- low-density a-InGaZnO₄ containing one V_O, ρ = 5.24 g cm⁻³, 168-atom sample no. 7, Fermi level at the conduction band minimum, against ½O2: HSE06 (relaxed in HSE06) (remark: a learned potential made the glass; not checked against measurements) formation energy of the energetically most favourable site, charge +2 2.58 eV, formation energy of the energetically most favourable site, charge 0 2.16 eV